At the r2SCAN+rVV10 level, trigonal copper indium selenophosphate (P-31c) shows an electron effective mass m* of 0.20 m₀.
At the r2SCAN+U level, monoclinic Ba2LaWO6 (P21/c) shows an electron effective mass m* of 0.86 m₀.
According to r2SCAN+rVV10, monoclinic Ca3Ag2Br8 (C2/m) has an electron effective mass m* of 0.49 m₀.
According to r2SCAN+U+rVV10, monoclinic RbAgFeBr5 (C2/c) has an electron effective mass m* of 15.00 m₀.
At the r2SCAN+U+rVV10 level, monoclinic TlNiFe2Cl8 (Cm) shows an electron effective mass m* of 15.00 m₀.
According to r2SCAN+rVV10, orthorhombic La4FeSb2Se10 (Pbcm) has an electron effective mass m* of 1.90 m₀.
At the r2SCAN+U level, monoclinic Ca4Mn4O11 (P21) shows an electron effective mass m* of 1.20 m₀.
At the r2SCAN+rVV10 level, triclinic C17H14O6S (P-1) shows an electron effective mass m* of 4.20 m₀.
According to r2SCAN meta-GGA, Ca2GdSbO6 (Pc) has an electron effective mass m* of 1.40 m₀.
At the r2SCAN+rVV10 level, HgCd3Se4 (Pmn21) shows an electron effective mass m* of 0.08 m₀.
At the r2SCAN+U level, monoclinic Cr(BF4)2 (C2/c) shows an electron effective mass m* of 7.40 m₀.
According to r2SCAN meta-GGA, cubic LiHfRhSn (F-43m) has an electron effective mass m* of 1.90 m₀.
According to r2SCAN+rVV10, monoclinic AgCd2GaSe2S2 (Cm) has an electron effective mass m* of 0.16 m₀.
At the r2SCAN meta-GGA level, cubic TlPuO3 (Fd-3m) shows an electron effective mass m* of 0.56 m₀.
According to r2SCAN meta-GGA, triclinic Sr4Nb2O9 (P-1) has an electron effective mass m* of 1.40 m₀.
According to r2SCAN meta-GGA, rhombohedral K3(B12H12)Br (R-3m) has an electron effective mass m* of 0.45 m₀.
According to r2SCAN+U, orthorhombic HgNiF2 (Fdd2) has an electron effective mass m* of 1.40 m₀.
According to r2SCAN meta-GGA, KNaMoO4 (P21/m) has an electron effective mass m* of 5.50 m₀.
According to r2SCAN meta-GGA, reznitskyite (CaMgVO4F) has an electron effective mass m* of 5.90 m₀.
According to r2SCAN meta-GGA, triclinic BaO6H4 (P1) has an electron effective mass m* of 1.10 m₀.
At the r2SCAN+U+rVV10 level, triclinic HgMoCl5 (P-1) shows an electron effective mass m* of 11.00 m₀.
At the r2SCAN meta-GGA level, Li6Zn3(BO3)4 (P-1) shows an electron effective mass m* of 0.58 m₀.
According to r2SCAN+U, orthorhombic U2PuO6 (Immm) has an electron effective mass m* of 3.40 m₀.
According to r2SCAN meta-GGA, K3NiO2 (P42/mnm) has an electron effective mass m* of 6.50 m₀.
According to r2SCAN+rVV10, monoclinic Cs6AlAs3 (P21/m) has an electron effective mass m* of 0.36 m₀.
According to r2SCAN+U, cubic Cu6MoO8 (Pm-3) has an electron effective mass m* of 1.60 m₀.
At the r2SCAN meta-GGA level, trigonal ordered In0.5Al0.5F3 (P-31c) shows an electron effective mass m* of 0.61 m₀.
At the r2SCAN+U level, hexagonal vanadium(III) orthophosphate (P63mc) shows an electron effective mass m* of 3.10 m₀.
At the r2SCAN+U level, triclinic Zn2FeV3O11 (P-1) shows an electron effective mass m* of 39.00 m₀.
At the r2SCAN+rVV10 level, olivine-type Ca2SnS4 shows an electron effective mass m* of 1.10 m₀.
According to r2SCAN meta-GGA, triclinic Tl2BeSnF6 (P1) has an electron effective mass m* of 1.10 m₀.
At the r2SCAN meta-GGA level, monoclinic KSc5S8 (C2/m) shows an electron effective mass m* of 1.40 m₀.